1. Li7Mg7AlP8 [F-43m]: r2SCANh calculated density 1.96 g/cc
2. Cs2InGaO4 [I-4]: DFT-r2SCAN calculated density 5.49 g/cc, energy relative to the most stable decomposition products 9 meV per atom, cohesive energy 4.05 eV per atom
3. TaMo2N3 [P-6m2]: DFT-r2SCAN calculated density 11.19 g/cc, energy relative to the most stable decomposition products 64 meV per atom, cohesive energy 6.35 eV per atom, total density of states (TDOS) at E_F 0.34 per eV per atom
4. Au2HfS3 [C2/m]: r2SCAN+rVV10 calculated density 8.11 g/cc, energy relative to the most stable decomposition products 175 meV per atom, cohesive energy 4.68 eV per atom
5. MgPdC [Pmmn]: DFT-r2SCAN calculated density 5.46 g/cc, energy relative to the most stable decomposition products 344 meV per atom, cohesive energy 4.61 eV per atom, total density of states (TDOS) at E_F 0.27 per eV per atom
6. Ca2PN3 [Cmce]: DFT-r2SCAN calculated density 3.38 g/cc, energy relative to the most stable decomposition products -228 meV per atom, cohesive energy 4.98 eV per atom
7. NiIn2Sb3 [P2]: r2SCAN+rVV10 calculated density 6.30 g/cc, energy relative to the most stable decomposition products 53 meV per atom, cohesive energy 3.27 eV per atom, total density of states (TDOS) at E_F 0.18 per eV per atom
8. Fe3O(HPO4)2(OH)3 [Cm]: r2SCAN+U+rVV10 calculated density 2.83 g/cc, energy relative to the most stable decomposition products 115 meV per atom
9. Al4Ge3 [P-4m2]: DFT-r2SCAN calculated density 4.04 g/cc, energy relative to the most stable decomposition products 14 meV per atom, cohesive energy 3.70 eV per atom, total density of states (TDOS) at E_F 0.21 per eV per atom
10. Zn2InCrS5 [P3m1]: r2SCAN+rVV10 calculated density 4.28 g/cc, energy relative to the most stable decomposition products 51 meV per atom, cohesive energy 3.71 eV per atom
11. SrO2 [C2]: DFT-r2SCAN calculated density 4.42 g/cc, energy relative to the most stable decomposition products 221 meV per atom, cohesive energy 4.37 eV per atom; vs observed: SrO2 (I4/mmm): density 4.78 g/cm³
12. Mg3MoO6 [R3]: DFT-r2SCAN calculated density 4.20 g/cc, energy relative to the most stable decomposition products 44 meV per atom, cohesive energy 5.42 eV per atom
13. SnMo2Se5 [P63mc]: r2SCAN+rVV10 calculated density 6.22 g/cc, energy relative to the most stable decomposition products 130 meV per atom, cohesive energy 4.18 eV per atom
14. VO2 [F-43m]: r2SCAN+U calculated density 2.00 g/cc, energy relative to the most stable decomposition products 128 meV per atom; vs observed: VO2 (monoclinic, P21/c): density 4.65 g/cm³ (X-ray density)
15. Ni2TaSi [Cmcm]: DFT-r2SCAN calculated density 10.77 g/cc, energy relative to the most stable decomposition products 100 meV per atom, cohesive energy 6.01 eV per atom, total density of states (TDOS) at E_F 0.61 per eV per atom
16. CdBr2Cl3 [P1]: r2SCAN+rVV10 calculated density 3.75 g/cc, energy relative to the most stable decomposition products 39 meV per atom, cohesive energy 2.09 eV per atom